Simulation summary

According to a mean-field microkinetic model on optB88-vdW//rev-vdW-DF2 (worse than guessing on published processes), thermal ALD, film: Al₃Ta, starting surface: Al₃Ta(110), Al-terminated, pulse sequence: TaF₅, Al(CH₃)₃, H₂ (doses: 10 Pa for 2 s then 100 Pa for 10 s then 100 Pa for 10 s, with 5 s purges) (remark: this model missed its lab check; saturation is unsure, as dense layers rebuild the surface; growth, with solid TaC favoured; the amount may depend on the film's assumed reach; the co-reactant alone keeps depositing its own metal) has a net Al gain per ALD cycle at a substrate temperature of 400 °C of 9.2 atoms/nm² and a net Ta gain per ALD cycle at a substrate temperature of 400 °C of 3.8 atoms/nm².
At the PBEsol ΔSCF on r²SCAN+rVV10 geometries level, a Cl atom (in BCl2; bonded to B; one of 2 alike) of reacted BCl3 (split into BCl2HO (with OH from the slab, with no bond to the surface) and Cl (on Si)) on Si(100)-(2×1):H,OH with one of each on every dimer and all OH along the same edge of the row (areal coverage of 0.85 per square nanometer) (remark: its lab check passed, but had no case like this; other products may be lower) shows a Cl 2p3/2 BE (vs. E_vac of the adsorbate-free surface, one-point calibration to experiment) of 204.52 eV.
At the transition-state theory on optB88-vdW//r²SCAN+rVV10 level, the reaction C5H7O2* + H2 → Hacac + H* at a full inhibitor layer of acetylacetone (enol) (bound by Hacac → C5H7O2* + ½ H2; 2.7 per nm²) on clean (111) surface of copper (surface cell area 1.48 nm², p = 10 Pa) (remark: r2SCAN+rVV10 missed its lab check on layers' densities and losses) shows a log10 of the backward rate constant (s⁻¹) at 250 °C of 9.3, a kB T² d ln k_des/dT for the gaseous product at 250 °C of 0.47 eV, a log10 of the rate coefficient for desorption of the gaseous product in s⁻¹ at 250 °C of 12.5 and a log10 of the fraction of impinging molecules that react at 250 °C of -8.3.
According to r²SCAN, a Ga atom (bonded to 5 O; 2.12 Å from the defect) at an O vacancy (charge +2; the missing O was bonded to 3 Ga; nearest metals Ga at 2.0 Å, Ga at 2.1 Å, Ga at 2.7 Å, Ga at 3.0 Å and Ga at 3.0 Å) in amorphous Ga₂O₃ (a-Ga₂O₃) (remark: not checked against measurements; a learned potential made the glass; without the cell's charged background, about 0.2 eV higher per unit of positive charge; with the core hole its sign may differ) has a Ga 1s XPS binding energy shift (initial-state approximation) referenced to the mean of all Ga sites in the defect-free film of 0.51 eV and an initial-state Ga 1s core-level shift (CLS) from the same atom's binding energy in the pristine structure of 0.52 eV.